{"formula": "ordered inverse spinel Zn2SnO4", "sg": "P4122", "case": "W-on-Zn substitution, at the 4a Wyckoff position with 6 O nearest neighbours, average distance 2.13 Å", "xc": "HSE06", "remark": "a lower state may be missing", "zero-phonon transition energy for electron capture by the q = +4 defect [eV]": 1.95, "E_rel (e⁻ capture at q = +4) [eV]": 0.90, "mean energy of the phonons coupled to electron capture by a center of charge +4 [meV]": 74, "lower-bound estimate of the Huang–Rhys parameter S for electron trapping in charge state +4": 12.3, "classical NMP barrier (e⁻ capture, initial charge state +4) [eV]": 0.30, "vertical emission energy for radiative electron capture by the +4 state [eV]": 1.04}
{"formula": "bare Ru(0001)", "case": "band of the antisymmetric Mo-O stretch of O bonded to Mo and Ru (one mode per cell) at the reacting site before the step MoO2Cl* → MoO2* + Cl* (earlier: MoO2Cl2 dissociates at its bond to Cl), 1.0 nm² cell", "xc": "rev-vdW-DF2", "remark": "not checked against measurements", "surface-normal component of the infrared intensity per cell [km/mol]": 0.0}
{"formula": "amorphous In-Ga-Zn-O (In:Ga:Zn = 3:2:1)", "case": "O atom (bonded to 3 In and 1 Ga; 2.50 Å from the defect) at an O vacancy holding one H (charge -1; as H on metal; the missing O was bonded to 2 In and 1 Ga; nearest metals Ga at 1.9 Å, In at 2.3 Å, In at 2.3 Å, In at 3.3 Å and In at 3.5 Å)", "xc": "LAK on r2SCAN geometries", "remark": "such values missed their lab check; a learned potential made the glass; it may ionize in a larger cell; metals trap two of the electrons, and in HSE06 such forms are almost never as stable as charge +1", "¹⁷O NMR quadrupolar coupling parameter C_Q [MHz]": 3.07}
{"formula": "aqueous cleavage of the Si-O bond of Si(OH)3-OB(OH)2 (a cluster model of borosilicate glass) by F⁻ with NH4⁺", "case": "explicit solvation by 3 extra waters, 1 molar etchant in preassociated form, associative channel", "xc": "ωB97M-V/SMD//B3LYP-D4", "remark": "this method missed its lab check", "relative Gibbs energy of the pre-reactive complex (25 °C, separated reactants as zero) [kJ/mol]": 5.6, "ΔG of TS1 for Si-F bond formation at 25 °C with respect to the separate reactants [kJ/mol]": 39.4, "ΔG of the adduct intermediate with respect to the separate reactants at 25 °C [kJ/mol]": 8.9, "relative free energy of TS2 at 25 °C (Si-O cleavage, separated reactants taken as zero) [kJ/mol]": 48.5, "Gibbs free energy of the product complex relative to the separated reactants at 25 °C [kJ/mol]": 23.2}
{"formula": "wurtzite AlN", "case": "C–Si defect pair (C_N–Si_Al), charge +1, spin 1/2, about Cs symmetry, nucleus: Al with 3 N at 1.87 to 1.91 Å and 1 C at 1.99 Å, 1.99 Å from the atom with the most spin, mean of 2 alike", "xc": "HSE06", "remark": "the isotropic part lacks core polarization", "²⁷Al isotropic hyperfine coupling constant [MHz]": -16.9, "b(²⁷Al) = (A∥ − A_iso)/2 [MHz]": 3.53}
{"formula": "a-InZnO (In:Zn = 1:5)", "case": "In atom (bonded to 5 O; to 6 O without the defect; 2.67 Å from the defect) at an O vacancy (charge +2; the missing O was bonded to 2 In and 2 Zn; nearest metals Zn at 2.3 Å, Zn at 2.4 Å, In at 2.4 Å, In at 2.7 Å and Zn at 2.9 Å)", "xc": "r²SCAN", "remark": "not checked against measurements; a learned potential made the glass; without the cell's charged background, about 0.2 eV higher per unit of positive charge; with the core hole its sign may differ", "initial-state In 1s core-level binding energy shift relative to the In average in the defect-free film [eV]": 0.49, "In 1s binding energy shift in the initial-state approximation, relative to the same atom without the defect [eV]": 0.62}
{"formula": "Hf", "sg": "P63/mmc", "case": "Be migration by the interstitial mechanism", "xc": "RPBE on r2SCAN geometries", "remark": "not checked against measurements; activation energies built on it missed their lab check", "Em along [001] [eV]": 0.93, "migration barrier in all three dimensions [eV]": 1.06}
{"formula": "alpha-quartz SiO2", "sg": "P3221", "case": "C–S defect pair (C_Si–S_O), charge +1, spin 1/2, about C1 symmetry, nucleus: Si with 3 O at 1.61 Å and 1 S at 2.09 Å, 2.09 Å from the atom with the most spin", "xc": "r2SCAN on HSE06 geometries", "Voronoi spin population of the atom [electrons]": 0.002}
{"formula": "monoclinic HfO2", "sg": "P21/c", "case": "Ba–Nb defect pair (Ba_Hf–Nb_Hf), charge -2, spin 1/2, about C1 symmetry, nucleus: O with 1 Hf at 1.99 Å, 1 Nb at 1.99 Å and 1 Ba at 2.55 Å, 1.99 Å from the atom with the most spin", "xc": "HSE06", "isotropic ¹⁷O hyperfine constant A_iso [MHz]": 3.72, "¹⁷O anisotropic HFCC A_aniso (A∥ = A_iso + 2A_aniso) [MHz]": -5.64, "Voronoi spin population of the atom [electrons]": 0.045, "p contribution to the site's PAW-sphere spin magnetisation [electrons]": 0.011}
{"formula": "monoclinic ZrO2", "sg": "P21/c", "case": "As-on-O substitution, at the O site with 3 Zr neighbors (average distance 2.09 Å), spin moment 0 μB in the +7 charge state and 1 μB in the +6 charge state", "xc": "HISS + one-dimensional multiphonon theory with HSE06 coupling", "remark": "it has rearranged away from the named sites; one charge is never the lowest (negative U); an unsure charge correction; the carrier changes its orbital on the way; one vibration describes it poorly; from an extrapolated curve; near or past the s-wave limit, so it only shows fast capture; depends on where the coupling is taken; such values missed their lab check badly, and real capture can be far faster", "electron capture cross-section σn at 300 K via direct multiphonon emission, defect charge q = +7 before capture [cm²]": 8.1e-13}
{"formula": "cation-codoped polar orthorhombic HfO2 containing Y (3.12% of cation sites) and V (3.12% of cation sites)", "case": "unstressed, disorder represented by a single Hf30YVO64 quasirandom cell", "xc": "LDA", "remark": "not checked against measurements", "average ion-clamped dielectric constant ε∞": 5.32}
{"formula": "cubic MgO", "sg": "Fm-3m", "case": "N–Sc defect pair (N_O–Sc_Mg), charge 0, atom: N with 1 Sc at 2.00 Å and 5 Mg at 2.10 Å, part of the defect", "xc": "r²SCAN", "ground-state q_Bader(N) [e]": -2.13}
{"formula": "bare Cu(100)", "case": "ordered monolayer of the phosphonic acid C6H2F5O3P (R-PO(OH)2 → RPO3H* + ½ H2, R = pentafluorophenyl), 3.16 molecules per nm², 2 per cell", "xc": "rev-vdW-DF2", "remark": "this kind of calculation missed its lab check; such tilts were far too large", "avg. tail tilt vs. surface normal [deg]": 17}
{"formula": "glassy Ga2O3", "case": "Ga atom (bonded to 4 O; 2.43 Å from the defect) at interstitial H (charge +1; as a hydroxyl; nearest metals Ga at 2.4 Å, Ga at 2.5 Å, Ga at 3.0 Å, Ga at 3.1 Å and Ga at 3.2 Å)", "xc": "r²SCAN", "remark": "not checked against measurements; a learned potential made the glass; without the cell's charged background, about 0.2 eV higher per unit of positive charge; with the core hole its sign may differ", "initial-state Ga 1s core-level binding energy shift relative to the Ga average in the defect-free film [eV]": 0.49, "Ga 1s binding energy shift in the initial-state approximation, relative to the same atom without the defect [eV]": 0.58}
{"formula": "an extra Ag atom in amorphous Zr2Al2O7", "case": "charge 0, mean over cells", "xc": "DD-PBE0 on r2SCAN geometries", "remark": "not checked against measurements; a learned potential made the glass; charge or spin leaves the guest in some cells", "migration energy barrier to a distance of 10 Å, referenced to the lowest site [eV]": 2.35}
{"formula": "amorphous In-Ga-Zn-O (In:Ga:Zn = 1:1:4)", "case": "In atom (bonded to 6 O; to 5 O without the defect; 2.84 Å from the defect) at an O vacancy (charge +2; the missing O was bonded to 2 In and 2 Zn; nearest metals Zn at 2.2 Å, Zn at 2.2 Å, Ga at 2.7 Å, In at 2.8 Å and In at 2.9 Å)", "xc": "r²SCAN", "remark": "such values missed their lab check, which had only other elements; a learned potential made the glass", "C_Q (e²qQ/h) of ¹¹⁵In [MHz]": 283, "asymmetry parameter η of the electric field gradient tensor": 0.88}
{"formula": "CCHCHCHC* on CsCl-structured RuSi(110), Ru/Si-terminated, precovered with 14.4 Si nm⁻²", "case": "supercell area of 0.97 nm²", "xc": "r2SCAN+rVV10//rev-vdW-DF2", "remark": "the same calculation in rev-vdW-DF2 missed its lab check on clean surfaces; the surface itself rearranges", "ΔEf [CH4(g)/H2(g) reference] [eV]": 6.31, "ΔΔE_ads vs. clean surface (positive = weaker binding) [eV]": -0.98}
{"formula": "WSi2", "sg": "I4/mmm", "case": "free-standing 4.09 nm thick (110) film, 18 atomic layers, 300 K, current along [1-1-1]", "xc": "RPBE on rescaled r2SCAN geometries", "remark": "not checked against measurements", "Sharvin conductance per unit width [G₀/nm]": 12.2, "ballistic conductance per unit area [×10¹⁵ S/m²]": 0.229, "ballistic conductance per unit area normalised by its bulk value": 1.44, "σ/σ_bulk in the constant relaxation time approximation with τ = τ_bulk": 0.876}
{"formula": "near-interface H_i at the GaN(1-100)/SiO2 interface", "case": "z = 0.9 Å into a-SiO2 (z = 0 at interface 2), nearest bonded atoms 1 O at q = +1 and 1 Si at q = -1", "xc": "HSE06", "remark": "one site in one model; its depth differs with its charge; this method missed its lab check; includes rebonding", "offset ΔQ of the potential energy minima in the configuration coordinate diagram, +1/-1 [amu^½ Å]": 9.6}
{"formula": "GeS2 with an amorphous structure", "case": "reaction S-S + HBr → S-Br + H-S of one molecule with one S-S bond, at one 2.06 Å bond picked for a low product, with the attacked S bonded to 1 S and 1 Ge, and the leaving S to 1 S and 1 Ge at an angle of 114° to the bond", "xc": "PBE0-D3(BJ) on r2SCAN+rVV10 geometries", "remark": "a learned potential made the glass", "computed band gap at Γ of the host cell before the molecule is added [eV]": 2.72, "computed zone-centre energy gap of the cell before the neighbouring molecule reacts [eV]": 2.74, "computed gamma-point energy gap of the simulation cell at the TS geometry [eV]": 1.80, "computed zone-center band gap of the reacted supercell [eV]": 2.69}
{"formula": "Ir(CH2CHCH2)(CH2CHCH)(a) → Ir(CH2CHCH2)(a) + CH2CHCH(a) on the iridium (100) surface", "xc": "optB88-vdW//rev-vdW-DF2", "remark": "the same calculation in rev-vdW-DF2 missed its lab check", "intrinsic activation energy of the surface step, from the adsorbed reactant [eV]": 0.38}
{"formula": "wurtzite GaN", "sg": "P63mc", "case": "Mn–vacancy defect pair (Mn_Ga–V_Ga), charge -2, spin 3/2, about Cs symmetry, nucleus: Ga with 4 N at 1.92 to 1.96 Å, 3.17 Å from the atom with the most spin, mean of 2 alike", "xc": "HSE06", "remark": "may be spin-contaminated", "nuclear quadrupole coupling constant (NQCC) of gallium-69 [MHz]": 15.6, "ηQ": 0.42, "Voronoi spin population of the atom [electrons]": 0.014, "s-projected spin magnetization within the atom's PAW sphere [electrons]": 0.008, "p contribution to the site's PAW-sphere spin magnetisation [electrons]": 0.013, "d-orbital spin population in the atom's PAW sphere [electrons]": -0.004}
{"formula": "diffusion of the pair of substitutional Cl and a vacancy on Cu sites in bulk θ-CuAl2", "xc": "RPBE", "remark": "not checked against measurements; the defect's lowest form includes an antisite, and might come apart; a path might leave an antisite behind", "migration energy barrier [eV]": 1.17}
{"formula": "amorphous In-Ga-Zn oxide (In:Ga:Zn = 3:1:1)", "case": "O atom (bonded to 2 In and 1 Ga; 3.15 Å from the defect) at interstitial H (charge -1; as a hydroxyl; nearest metals Ga at 2.4 Å, In at 2.5 Å, In at 2.6 Å, Ga at 2.9 Å and In at 3.1 Å)", "xc": "r²SCAN", "remark": "not checked against measurements; a learned potential made the glass; it may ionize in a larger cell; metals trap two of the electrons, and in HSE06 such forms are almost never as stable as charge +1; includes a lasting rearrangement of the glass; without the cell's charged background, about 0.2 eV higher per unit of positive charge; with the core hole its sign may differ", "initial-state O 1s core-level binding energy shift relative to the O average in the defect-free film [eV]": -0.27, "O 1s binding energy shift in the initial-state approximation, relative to the same atom without the defect [eV]": -0.30}
{"formula": "O vacancy near the interface of nitrided SiO2 on Si0.75Ge0.25(110) strained to Si", "case": "d = 3.4 Å from interface 1 into a-SiO2, local coordination 2 × Si", "xc": "r²SCAN", "remark": "one site in one model; one charge is only metastable; the same calculation in HSE06 missed its lab check", "thermodynamic charge-state transition energy (+2/+1) from the valence band top of Si0.75Ge0.25 [eV]": -0.50, "thermodynamic charge-state transition energy (+2/0) from the valence band top of Si0.75Ge0.25 [eV]": -1.27, "thermodynamic charge-state transition energy (+1/0) from the valence band top of Si0.75Ge0.25 [eV]": -2.04}
{"formula": "cubic OsAl", "sg": "Pm-3m", "case": "C–vacancy defect pair (C_i–V_Os)", "xc": "PBEsol", "remark": "not checked against measurements", "formation energy relative to the most stable C site in the extreme Os-rich limit, where a native defect has zero formation energy [eV]": 1.94, "formation energy relative to the most stable C site in the extreme Al-rich limit, where a native defect has zero formation energy [eV]": 0.87, "relative formation energy of C (most stable site = 0) at chemical potentials midway between the two limits [eV]": 1.41}
{"formula": "gallium occupying an arsenic lattice site near the interface of Al2O3 on As-terminated GaAs(001)", "case": "9.4 Å into the GaAs from interface 2, the lower As-terminated (001) face of GaAs against Al2O3, at a site bonded to 4 Ga", "xc": "HSE06", "remark": "one site in one model; not converged with the cell's size; this method missed its lab check", "-1/-2 CTL referenced to the VBM of amorphous Al2O3 [eV]": 4.44, "trap depth below the conduction band of amorphous Al2O3, -1/-2 transition [eV]": 1.00}
{"formula": "surface reaction N2H4(ads) + Br(ads) → NH2NH(ads) + HBr(ads) on Mo/N-terminated β-Mo2N(001)", "xc": "optB88-vdW//rev-vdW-DF2", "remark": "the same calculation in rev-vdW-DF2 missed its lab check; a lower minimum lies just before the saddle; no saddle, and the path may rise further", "Ea along the proposed path (from separately adsorbed reactants) [eV]": 1.76}
{"formula": "aqueous cleavage of the Si-Ge bond of Si(OH)2-Ge on an edge of a ten-atom cage cut from silicon and capped with H, as on a (100) face, with Si elsewhere (a cluster model of SiGe) by OH⁻", "case": "explicit solvation by 3 further H2O, 1 mol dm⁻³ etchant, by an associative mechanism", "xc": "ωB97M-V/SMD//B3LYP-D4", "remark": "this method missed its lab check; the change with temperature is unreliable; ωB97M-V's barriers for Ge and SiGe are far above those from measured etch rates", "effective activation Gibbs energy at 80 °C (maximum rise above the lowest preceding minimum, reactants included) [kJ/mol]": 62.2, "log10 k (Eyring, per bond, k in s⁻¹, 80 °C, 1 M etchant)": 3.7}
{"formula": "Si(111), with one OH on each top Si atom", "case": "Br atom (no bond to the surface; accepting 3 H bonds from O) of reacted HBr (split into Br (with no bond to the surface) and H (on O)), coverage 0.87 per nm²", "xc": "r2SCAN+rVV10", "remark": "an idealized termination; other products may be lower", "shortest accepted hydrogen-bond distance r(H···A) with O as donor [angstrom]": 1.86, "vertical offset Δz from the highest non-H atom of the pre-adsorption surface [angstrom]": 1.7}
{"formula": "amorphous Si3N4 with 4.3 NH2/nm² and 4.3 NH/nm²", "case": "band of the bend of NH bonded to two Si (mixed with the rock of CH3 bonded to N; antisymmetric Si-N stretch of NH bonded to two Si; one mode per cell) at the reacting site after the step N-H* + Hf(NMe2)4 → N-Hf(NMe2)3* + HNMe2, 1.2 nm² surface cell", "xc": "PBEsol", "remark": "not checked against measurements; one small patch, and a learned potential made the glass; the product may have lower forms; rough, from few k-points", "integrated IR absorption intensity per cell, summed over both in-plane polarisations [km/mol]": 42}
{"formula": "hexagonal TiB2", "sg": "P6/mmm", "case": "vacancy-mediated migration of Zr, Ti sublattice, paired with V_Ti, rich limits at the elemental references or the onset of spontaneous vacancy formation, other compounds not considered", "xc": "RPBE on r2SCAN geometries", "remark": "the same calculation in r2SCAN missed its lab check; may not be converged with the cell's size; diffusion in real samples may be far faster", "Ti-rich activation energy for diffusion via equilibrium vacancies [eV]": 11.04, "B-rich activation energy for diffusion via equilibrium vacancies [eV]": 7.93}